MnPtO4 [P2/m] by r²SCAN+U → bulk modulus 207 GPa
Fe3Ho2Si5 [#128] by DFT (r2SCAN) → bulk modulus 140 GPa
Pt2NiMgO6 [#146] by r²SCAN+U → bulk modulus 189 GPa
Na3CaSi8 [P-3m1] by DFT (r2SCAN) → bulk modulus 50 GPa
In8Au5Cs2 [#166] by DFT (r2SCAN) → bulk modulus 35 GPa
Ga24Zn7O4N26 [#44] by DFT (r2SCAN) → bulk modulus 81 GPa
AlPr2Ge4 [#62] by DFT-PBEsol → bulk modulus 76 GPa
Ga3Ni3Si4 [#229] by DFT (r2SCAN) → bulk modulus 143 GPa